- cubic CdCoPr4 [No. 216]: PBE length of lattice vector a 14.00 Å
- TaSi [Cmmm]: PBE average DOS within approximately ±0.2 eV of the Fermi level 0.404 states/eV per atom, mean Fermi speed 8.378 10⁵ m/s
- hexagonal Hg2Na2CTe [No. 187]: PW91 (remark: doubtful: it relaxed to a cell whose proportions differ from the given one's by over 8%) volume 27.2 Å³/atom
- trigonal ZnCd3Se2Te2 [No. 156], -3% uniaxial strain along [0001]: PBE (remark: without LO-TO splitting) highest-frequency Γ mode without LO–TO splitting 211 cm-1
- tetragonal GeSb2Te4 [No. 119]: SevenNet-l3i5 (machine-learned potential) volume 32.4 Å³/atom
- hexagonal Fe3LaSi2 [No. 191], -2.4% biaxial strain in the (0001) plane: rSCAN volume 14.9 Å³/atom
- trigonal GaInCu2O4 [No. 164], +2.25% shear strain between [1-100] and [0001]: HSE06 calculated electronic band gap 1.86 eV
- trigonal In3NPAs [No. 156], -0.75% uniaxial strain along [0001]: PBE volume 23.6 Å³/atom